Simulation summary

non-crystalline InGaZnO4, O atom (neighbours Ga at 1.82 Å (which has 4 O), Zn at 1.97 Å (3 O), In at 2.09 Å (5 O); 2.41 Å from the defect) at an O vacancy (charge 0; the missing O was bonded to 1 In, 1 Ga and 1 Zn; nearest metals Zn at 1.7 Å, Ga at 1.7 Å, In at 2.5 Å, Ga at 2.6 Å and In at 2.9 Å), 1 eV broadening, energy scale calibrated to ZnO's measured peak; LAK with a full core hole on r2SCAN geometries (remark: not checked against measurements; a learned potential made the glass; includes a lasting rearrangement of the glass); maximum cross-section σ_max of the 1st of 2 O K-edge absorption peaks 1.19 Mb; peak absorption cross section at the oxygen K edge (2nd peak out of 2) 0.43 Mb
wet-chemical Si-Si bond oxidation by aqueous peracetic acid in a SiH2(OH)-SiH2OH cluster representing silicon, 3 further explicit waters, etchant at 1 mol/L, multistep oxidation; r2SCAN-D4/SMD//B3LYP-D4 (remark: this method missed its lab check); Gibbs free energy barrier at 25 °C (largest rise from the reactants or any preceding minimum) 47.9 kJ mol⁻¹; log10 of the pseudo-first-order Eyring rate constant per bond in s⁻¹ at 25 °C and 1 mol/L etchant 4.4